Calculated properties

CO adsorbed on GaN(0001), with OH on three in four of the top Ga atoms and H2O on the rest (coverage 0.95 per nm², intact) was studied in rev-vdW-DF2//r2SCAN+rVV10 (remark: not checked against measurements; the slab has an unscreened polarization field; the surface is metastable, as it has a lower form; at best metastable, as a reacted form is lower in r2SCAN+rVV10), where its E_ads (negative for stable adsorption) equals -0.18 eV.

HNMe2 adsorbed on bare monoclinic HfO2(001) (undissociated, 0.95 molecules/nm²) was studied in rev-vdW-DF2//r2SCAN+rVV10 (remark: the surface is metastable, as it has a lower form), where its E_ads (negative for stable adsorption) equals -1.53 eV.

Within HSE06-D3//r2SCAN+rVV10, NH2 adsorbed on fluorinated α-Al2O3(0001), with 15.3 bridging F per nm² (coverage 0.73 per nm², intact) (remark: not checked against measurements) is found to have an E_ads (negative for stable adsorption) of -0.13 eV.

Si(nPr)Cl3 adsorbed on Si(100)-(2×1), with one Cl on each dimer atom (coverage 0.85 per nm², intact) was studied in rev-vdW-DF2//r2SCAN+rVV10 (remark: not checked against measurements), where its E_ads (negative for stable adsorption) equals -0.37 eV.

PH3 adsorbed on 4H-SiC(0001), with one OH on each top Si atom (coverage 1.02 per nm², intact) was studied in r2SCAN+rVV10 (remark: not checked against measurements; an idealized termination), where its E_ads (negative for stable adsorption) equals -0.20 eV.

CF3 adsorbed on a bare NiSi(010) slab, Pnma convention with the shortest lattice constant along b (undissociated, 0.89 molecules/nm²) was studied in vdW-DF2 (remark: not checked against measurements; the thin slab distorts; the surface is metastable, as it has a lower form; at best metastable, as a reacted form is lower in r2SCAN+rVV10), where its E_ads (negative for stable adsorption) equals -2.32 eV.

CF2CCHCCF adsorbed on θ-CuAl2(001) with Al termination was studied in optB88-vdW//rev-vdW-DF2 (remark: the same calculation in rev-vdW-DF2 missed its lab check), where its adsorption energy (negative values indicate binding) equals -4.67 eV and its reaction energy to form it from the gases HF, CH4 and H2 equals 7.82 eV.

Within r2SCAN+rVV10, Si(OEt)4 adsorbed on dried amorphous SiO2, with strained, exposed Si and 1.4 free OH per nm² (undissociated, 0.69 molecules/nm²) (remark: this method missed its lab check; one small patch, and a learned potential made the glass; the surface is metastable, as it has a lower form; at best metastable, as a reacted form is lower in r2SCAN+rVV10) is found to have an E_ads (negative for stable adsorption) of -1.93 eV.

Zr(NMe2)4 adsorbed on bare amorphous InGaZnO4 (coverage 0.86 per nm², intact) was studied in HSE06-D3//r2SCAN+rVV10 (remark: not checked against measurements; partly dissociated, with a bond stretched by over 18%; one small patch, and a learned potential made the glass), where its E_ads (negative for stable adsorption) equals -4.26 eV.

Within RPBE-D3//r2SCAN+rVV10, SiMe3(NMe2) adsorbed on fluorinated bixbyite In2O3(111), with 3.4 bridging F per nm² (undissociated, 0.56 molecules/nm²) (remark: not checked against measurements) is found to have an E_ads (negative for stable adsorption) of -1.06 eV.

dicobalt hexacarbonyl tert-butylacetylene adsorbed on hydroxylated bixbyite Y2O3(111), with 3.1 bridging OH per nm² (undissociated, 0.52 molecules/nm²) was studied in RPBE-D3//r2SCAN+rVV10 (remark: not checked against measurements), where its E_ads (negative for stable adsorption) equals -1.29 eV.

Within ωB97M-V//r2SCAN+rVV10, GaMe3 adsorbed on bare anatase TiO2(101) (undissociated, 0.86 molecules/nm²) (remark: not checked against measurements) is found to have an E_ads (negative for stable adsorption) of -1.11 eV.